rev-vdW-DF2 gives the band of the Mo-Cl stretch of Cl bonded to Mo (mixed with the skeletal bend at Mo bonded to three Cl and two O; one mode per cell) at the reacting site before the step O-MoOCl3* + H2S → O-MoOCl2(SH)* + HCl (earlier: MoOCl4 binds at O-H and loses Cl as HCl) on hydroxylated α-cristobalite SiO2(101) (single silanols, 4.9 OH/nm²) (cell area 1.6 nm²) (remark: such values missed their lab check in r2SCAN+rVV10; less sure, as it couples to atoms that were held) a harmonic frequency of 311 cm-1.